## tetragonal strontium zinc molybdenum oxide (Sr2ZnMoO6) (space group I4/m, tetragonal), lithium dopant on a strontium site
r2SCAN with HSE06 band edges results
remark: further charges may be stable
(+/−) charge transition level above the VBM: 0.96 eV
(+/−) charge transition level below the CBM: 2.68 eV

## delafossite YCuO2 (space group R-3m, rhombohedral), magnesium dopant on an yttrium site
r2SCAN with HSE06 band edges results
remark: further charges may be stable
number of singly occupied orbitals in the 0 charge state: 1
number of singly occupied orbitals in the -1 charge state: 0.00

## monoclinic sodium copper fluoride (Na2CuF4) (space group P2_1/c, monoclinic), (010) surface plane, F termination above Na, from the bulk band edges
r²SCAN results
electron affinity: 3.66 eV

## trigonal calcium platinum fluoride (CaPtF6) (space group P-31c, trigonal), (10-12) surface plane, 2 F termination above 2 F, from the bulk band edges
r²SCAN results
electron affinity: 5.48 eV

## monoclinic palladium tin telluride (PdSnTe4) (space group P2/m, monoclinic)
r2SCAN+rVV10 results
theoretical fundamental gap including spin–orbit effects: 0.00 eV

## Cu2BeSnSe4 (space group I-4), interstitial H, in the growth that favours it most
r2SCAN with HSE06 band edges results
E_form at the VBM (q = +1): 1.08 eV
E_form at the VBM (q = 0): 2.15 eV
E_form at the VBM (q = -1): 2.99 eV

## chalcopyrite CdGeP2, (110) surface plane, P termination above CdGe, from the bulk band edges
r²SCAN results
electron affinity: 4.09 eV
measured: CdGeP2 (chalcopyrite, I-42d): electron affinity = 3.98 eV

## tetragonal strontium zirconium iridium oxide (Sr2ZrIrO6) (space group I4/m, tetragonal), neutral zirconium monovacancy, in the zirconium-rich limit
r²SCAN results
formation energy E_f: 9.57 eV

## rhombohedral SrCu intermetallic (space group R-3m, rhombohedral)
r2SCAN+rVV10 results
layer strain upon isolation from the bulk: 0.2 %
interlayer d-spacing of the bulk: 7.74 Å
shortest interlayer contact distance d_min: 4.50 Å

## C-type Sc2O3, V_O migration, ion charge: -2, path: the easiest
HSE06 on a learned potential's paths results
migration energy: 0.94 eV

## stannite Cu2ZnGeSe4 (space group I-42m, tetragonal)
r²SCAN results
formation energy from the elements: -0.43 eV/atom

## hexagonal BN, beryllium–magnesium defect pair (Be_B–Mg_B)
HSE results
remark: Be_B–Mg_B(-2) has rearranged away from the named sites
M_tot (q = -2): 0 μB

## trigonal strontium calcium phosphide (SrCa2P2) (space group P-3m1, trigonal), sulfur dopant on a phosphorus site, growth conditions giving the lowest defect formation energy
r2SCAN+rVV10 with HSE06 band edges results
defect formation energy with E_F halfway between the VBM and CBM: -0.08 eV

## trigonal La3YAl8 intermetallic (space group P3m1, trigonal), (0001) surface plane, Al termination above La
r²SCAN results
electron work function: 3.01 eV

## triclinic Zr2ON2 (space group P1, triclinic), interstitial nitrogen
r2SCAN with HSE06 band edges results
remark: further charges may be stable
FWHM at 300 K of the luminescence from hole capture by a centre of charge 0: 0.56 eV

## orthorhombic bismuth indium sulfide (BiInS3) (space group Pnma, orthorhombic), (001) surface plane, S termination above Bi
r2SCAN+rVV10 results
displacement of surface sulfur atoms away from the middle of the slab: 0.03 Å

## beta-Ga2O3, beryllium–titanium defect pair (Be_Ga–Ti_Ga)
PBE0 results
E_bind for (Be_Ga–Ti_Ga)• formed from Be_Ga× + Ti_Ga• (positive = bound): 0.09 eV
E_bind for (Be_Ga–Ti_Ga)× formed from Be_Ga′ + Ti_Ga• (positive = bound): 0.62 eV
E_bind for (Be_Ga–Ti_Ga)′ formed from Be_Ga′ + Ti_Ga× (positive = bound): 0.08 eV

## 4H-SiC, tellurium–vacancy pair moving on the silicon sublattice, 2- charge state
RPA+ on HSE06's orbitals results
remark: this method missed its lab check
migration energy within the (0 0 1) plane: 4.71 eV

## tetragonal silver beryllium tin sulfide (Ag2BeSnS4) (space group I-4, tetragonal), hydrogen in an interstitial position, growth conditions giving the lowest defect formation energy
r2SCAN with HSE06 band edges results
E_form at the VBM (q = +1): 0.26 eV
E_form at the VBM (q = -1): 3.57 eV

## monoclinic K6Si2O7 (space group P2_1/c, monoclinic), aluminum dopant on a silicon site
r2SCAN with HSE06 band edges results
remark: further charges may be stable
spectral width of the emission at T = 300 K (e⁻ capture, initial q = 0): 0.67 eV

## tetragonal BaAl4 intermetallic (space group I4/mmm, tetragonal), (101) surface plane, Ba termination above Al
r²SCAN results
electron work function: 1.78 eV

## Ta2NbO7F (space group Cmmm), (110) surface, ending in half a plane of F over O
r²SCAN results
surface energy σ: 0.75 J m-2

## CaYPd4In2 (space group P-6m2), (0001) surface, ending in Ca over Pd
r²SCAN results
electron work function: 2.55 eV

## trigonal Bi4SiTe7 (space group P-3m1, trigonal), (0001) surface plane, Te termination above Bi and Te, from the bulk band edges
HSE results
valence band maximum below the vacuum level: 5.12 eV

## Ruddlesden-Popper K3Zn2F7, fluorine monovacancy, 2b (0, 0, 0.5)
r2SCAN with HSE06 band edges results
(+/−) charge transition level above the VBM: 4.88 eV
(+/−) charge transition level below the CBM: 1.75 eV

## hexagonal YbAuIn intermetallic (space group P-62m, hexagonal), (11-21) surface plane, 2 Au termination above 2 Yb and, on the other side, AuIn termination above Yb
r²SCAN results
average surface energy: 0.87 J m-2
average isotropic surface stress (positive = tensile): 0.8 N/m

## CaAl2Si2-type BaMg2As2, interstitial magnesium
r2SCAN+rVV10 with HSE06 band edges results
remark: further charges may be stable
(2+/+) charge transition level above the VBM: 1.57 eV
(2+/+) charge transition level below the CBM: 0.10 eV
(+/0) charge transition level above the VBM: 1.64 eV
(+/0) charge transition level below the CBM: 0.03 eV

## anti-CdI2-type Ti2O, (10-10) surface plane, a half layer of O termination above Ti
r²SCAN results
surface energy σ: 2.31 J m-2

## monoclinic Cu2HfTe2Se (space group C2/m, monoclinic), magnesium dopant on a copper site, Wyckoff 4i, at 0.05 0 0.16 in direct coordinates
HSE results
(+/0) charge transition level above the VBM: 0.82 eV
(+/0) charge transition level below the CBM: 0.07 eV

## O3-NaRhO2 (space group R-3m), interstitial H, in the growth that favours it most
r2SCAN with HSE06 band edges results
defect formation energy with E_F halfway between the VBM and CBM: 2.14 eV

## tetragonal copper scandium oxide (Cu2ScO4) (space group I4_1/a, tetragonal)
r²SCAN results
cell volume per atom: 9.9 Å³ per atom

## tetragonal silver indium aluminum selenide (Ag2InAlSe4) (space group I-4, tetragonal), aluminum-on-indium antisite defect, growth conditions giving the lowest defect formation energy
r2SCAN+rVV10 with HSE06 band edges results
defect formation energy with E_F halfway between the VBM and CBM: 0.05 eV